{"compound": "Ce-alloyed anatase TiO2 with 1 Ce on the Ti sublattice per 16 formula units", "system": "C2 space group, no applied stress", "method": "r2SCAN+rVV10", "remark": "not checked against measurements", "shortest crystallographic axis length [Å]": 3.803, "median of the lattice constants a, b and c [Å]": 3.803, "largest of the lattice constants a, b and c [Å]": 9.711, "V/Z [Å³]": 35.11, "greatest distance of any atom from its ideal site [Å]": 0.24}